First-principles data

Calculations on the $\mathrm{N_{O}}$-$\mathrm{N_{O}}$ associate in rock-salt magnesium oxide (charge +1, spin 1/2, about D2h symmetry) with PBEsol on HSE06 geometries (remark: this charge is never the stable one) yield a combined contribution of all magnesium atoms to the net spin magnetisation of 0.12 electrons, a combined contribution of all nitrogen atoms to the net spin magnetisation of 0.81 electrons and a combined contribution of all oxygen atoms to the net spin magnetisation of 0.07 electrons.
Calculations on the $\mathrm{Mg_{Si}}$-$\mathrm{S_{O}}$ associate in quartz (silica) [P3$_{2}$21] (defect charge -1, electron spin 1/2, point symmetry ~C1) with PBEsol on HSE06 geometries yield a combined contribution of all magnesium atoms to the net spin magnetisation of 0.00 electrons, a combined contribution of all oxygen atoms to the net spin magnetisation of 0.29 electrons, a combined contribution of all sulfur atoms to the net spin magnetisation of 0.69 electrons and a combined contribution of all silicon atoms to the net spin magnetisation of 0.03 electrons.
Calculations on Mg on Si's site next to Ti on Si's site in beta-Si3N4 [P63/m] (charge -1, spin 1/2, about C1 symmetry) with r2SCAN on HSE06 geometries yield a combined contribution of all magnesium atoms to the net spin magnetisation of 0.00 electrons, a combined contribution of all nitrogen atoms to the net spin magnetisation of 1.00 electrons, a combined contribution of all silicon atoms to the net spin magnetisation of 0.00 electrons and a combined contribution of all titanium atoms to the net spin magnetisation of 0.00 electrons.